DFT-HSE06 predicts that a sheet of GaSe (two layers, turned 180°, Se over Ga) has an electron affinity of 3.4 eV.

PBE0+D3(BJ)-ATM predicts that a nanosheet of ordered In0.5Ga0.5Te (remark: doubtful) has an electron affinity of 3.3 eV.

DFT-PBEsol predicts that a nanosheet of InSe has an electron affinity of 4.2 eV.

DFT-HSE06 predicts that a nanosheet of GeSc2Se2Te2 (remark: doubtful) has an electron affinity of 4.9 eV.